compound & system & functional & remark & d33,f along the film normal [pm/V] \\
\hline
Si-substituted wurtzite AlN (cation-site fraction 6.25%) with compensating cation vacancies (cation-site fraction 2.08%) & (0001) film at -3% biaxial strain, one quasi-random Al44Si3N48 cell, single domain & DFT (PBEsol) & the same calculation in r2SCAN+rVV10 missed its lab check & 2.56 \\